First-principles data

| Crystal | Symmetry | System | Method | Remark | Result |
|---|---|---|---|---|---|
| reaction Ir(CH2CHCHCH2)(Cp)* → Ir(cyclo[CCHCHCHCH])(CH2CHCHCH2)* + H* on Ir(111) precovered with 5.6 CO per nm² | - | supercell area of 1.61 nm² | RPBE//rev-vdW-DF2 | the barrier may be too low, as DFT didn't follow the whole path; any barrier to entering the layer is left out | TS energy vs. gas-phase reactant 1.18 eV |
| hydroxylated HfO₂ (monoclinic) (1̄11), 2.3 terminal + 2.3 bridging OH/nm^2 | - | reaction O-H* + HfCl4 → O-HfCl3* + HCl (first ligand exchange), 1.31 nm² supercell | ωB97M-V//r2SCAN+rVV10 | not checked against measurements; other bonds change too | E_ads before reaction (negative = bound) -3.18 eV |
| amorphous TiSi₂O₆ network | - | one HCl molecule | r2SCAN on r2SCAN+rVV10 geometries | not checked against measurements; a learned potential made the glass; for the intact gas, which may also react with the glass; in some cells counted from a lower form of the glass | 5-cell median of the bottleneck energy on the easiest permeation path through the glass, relative to the permeant in vacuum 1.70 eV; median migration energy E_m of 5 model cells (deepest site to the peak of the lowest-barrier path across the glass) 1.86 eV |
| β-ZrF₄(100) + 1 ZrF₄ unit | - | ligand transfer F* + TiCl4 → Cl* + TiFCl3, which hands Cl to the added Zr atom (originally bonded to 6 F; already with 1 Cl in place of as many F), 1.54 nm² supercell | rev-vdW-DF2//r2SCAN+rVV10 | not checked against measurements | E_ads before reaction (negative = bound) -0.63 eV; reaction energy from the separated reactants to the separated products 0.09 eV; ΔE_rxn (separated reactants → adsorbed products, before desorption) -0.60 eV; desorption energy of the gaseous reaction product 0.69 eV |
| dissociation of adsorbed CHCHCHCHCO into adsorbed CCHCHCHCO and H on Pt(111) | - | - | harmonic transition-state theory on r2SCAN+rVV10//rev-vdW-DF2 | the same calculation in rev-vdW-DF2 missed its lab check on barriers | log10 k_f(200 °C) in s⁻¹ 9.2; log10 k_f(300 °C) in s⁻¹ 9.9; log10 k_f(400 °C) in s⁻¹ 10.5; log10 of the site-normalized backward rate constant in s⁻¹ at unit coverages, 300 °C 6.9 |
| water-induced splitting of the Si–N linkage of SiF₃-NHSiF₃ (a molecular model of silicon nitride) in aqueous media | - | associative reaction in pure water with 3 more waters included explicitly | ωB97M-V/C-PCM//B3LYP-D4 | this method missed its lab check; ωB97M-V's Si-N barriers are far below those from measured etch rates | overall free-energy barrier ΔG‡ (25 °C, largest climb from the reactants or any earlier minimum) 31.9 kJ/mol; base-10 logarithm of the per-bond Eyring rate (s⁻¹) in neat water at 25 °C 7.2 |
| an O vacancy with added N near the interface of amorphous HfO2 on amorphous InGa3Zn2O8 | - | 2.0 Å into the amorphous HfO2 from interface 1 | HSE06 | one site in one model; includes a wider rearrangement of the stack; a lower state of another sort isn't counted; a lower structure may be missing; not checked against measurements | binding energy E_b referenced to an isolated N atom, positive for a bound state, with the defect charge unchanged at +2 1.25 eV; E_bind of N (isolated-atom reference, positive = stable against loss of the atom), E_F at the amorphous InGa₃Zn₂O₈ CBM 2.33 eV |
| GaP (F-43m) with Ge on 1.56% of the P sites (3.9×10²⁰ cm⁻³) | - | periodic array of neutral dopants, at the undoped r2SCAN lattice, no spin-orbit coupling | r2SCAN | the same calculation in HSE06 missed its lab check | optical effective mass of the undoped host at the same hole concentration in the rigid-band approximation 0.440 m₀; bare plasma frequency ω_p of the pristine host under rigid-band p-type doping to the same carrier density 1.10 eV |
| cubic MgO | Fm3̄m | Li–Ga defect pair (Li_Mg–Ga_Mg), charge +1, spin 1/2, about Cs symmetry, nucleus: Mg with 6 O at 2.00 to 2.22 Å, 2.22 Å from the atom with the most spin | DD-PBE0 on HSE06 geometries | HSE06, which gave the structure, may spread the hole too far | magnesium-25 quadrupole coupling constant eQV_zz/h 6.06 MHz; Voronoi spin population of the atom 0.006 electrons |
| Ga vacancy decorated with 2 H atoms near the Al₂O₃/GaN(0001) interface | - | 0.8 Å from the Al₂O₃/Ga-face GaN(0001) interface (interface 1), on the GaN side | TASK | one site in one model; a metastable level in HSE06; includes a wider rearrangement of the stack; a broken-symmetry spin state; the same calculation in HSE06 missed its lab check | thermodynamic charge transition level ε(+2/+1) referenced to the GaN valence band maximum 0.64 eV |
| HfZrO4 | Pc | C on O's site next to Y on Hf's site, polar orthorhombic phase, Hf and Zr in alternate (001) planes, charge 0, spin 1/2, on the O site with 2 Hf and 2 Zr at a mean 2.19 Å, about C1 symmetry, nucleus: O with 2 Zr at 2.03 to 2.17 Å and 1 Hf at 2.11 Å, 2.69 Å from the atom with the most spin | HSE06 | this charge is never the stable one | ¹⁷O isotropic hyperfine coupling constant -12.1 MHz; anisotropic ¹⁷O hyperfine coupling constant b (A∥ = a + 2b) -5.14 MHz; ¹⁷O NQCC 1.47 MHz; EFG asymmetry (V_xx − V_yy)/V_zz 0.41; Voronoi spin population of the atom 0.036 electrons; s contribution to the site's PAW-sphere spin magnetisation 0.001 electrons |
| cubic W | Pm3̄n | substitutional K (K_W), most stable of the symmetry-inequivalent sites | RPBE on r2SCAN geometries | not checked against measurements | solution energy of K relative to bulk K 8.10 eV |
| Ga_Al near the interface of Al₂O₃-capped, cation-terminated In₀.₅Ga₀.₅As(001) | - | 6.0 Å into the amorphous Al2O3 from interface 2, the lower cation-terminated (001) face of In0.5Ga0.5As against Al2O3, at a site bonded to 5 O | TASK | one site in one model; shallow levels aren't counted | stable charge from the valence band maximum to the conduction band minimum of In₀.₅Ga₀.₅As 0.00 e |
| Hf at the Σ7 (21-30)[0001] symmetric tilt grain boundary in hcp Ru | - | substituting for Ru 2.7 Å from the boundary plane, one solute atom per 0.61 nm² | r2SCAN | this method missed its lab check | solute segregation energy, referenced to a substitutional site in bulk Ru (negative values favour segregation) -1.06 eV |
| α-cristobalite SiO2(101) with 4.9 single silanols per nm² | - | reaction O-SnCl3* + NH3 → O-SnCl2(NH2)* + HCl (co-reactant's ligand exchange; following O-H* + SnCl4 → O-SnCl3* + HCl; the grafted Sn is bonded to one O of the surface), 1.63 nm² cell | transition-state theory on HSE06-D3(BJ)//r2SCAN+rVV10 with a CCSD(T) cluster correction | r2SCAN+rVV10 missed its lab check on barriers; a lower path may exist; the products lie above the transition state | log10(r/s⁻¹) per free site from the gas at 1 Torr and 400 °C 0.8; base-10 log of the elementary-step rate constant, in s⁻¹, from the adsorbed initial state at 100 °C -5.6; base-10 log of the elementary-step rate constant, in s⁻¹, from the adsorbed initial state at 200 °C -1.9; base-10 log of the elementary-step rate constant, in s⁻¹, from the adsorbed initial state at 300 °C 0.5; base-10 log of the elementary-step rate constant, in s⁻¹, from the adsorbed initial state at 400 °C 2.2 |
| hexagonal MoSi₂ | P6₂22 | cleavage along the (0001) plane, C40 crystal, both fracture surfaces (Mo+Si)-terminated, layer spacing 2.19 Å at the cleavage plane | r2SCAN | treated as a metal, though r2SCAN gives it a small gap | rigid decohesion energy at an opening of 0.15 Å 0.174 J m-2; rigid decohesion energy at an opening of 0.3 Å 0.581 J m-2; rigid decohesion energy at an opening of 0.45 Å 1.092 J m-2; rigid decohesion energy at an opening of 0.5 Å 1.269 J m-2; rigid decohesion energy at an opening of 0.6 Å 1.621 J m-2; rigid decohesion energy at an opening of 0.8 Å 2.284 J m-2 |